First-principles data

With r2SCAN meta-GGA, we obtain for strontium cadmium technetium oxide (SrCdTc2O8) (I-4, tetragonal) an energy above the hull (EAH) of 39 meV atom⁻¹, a cohesive energy E_c of 5.03 eV per atom and a density of 5.36 g/cm^3.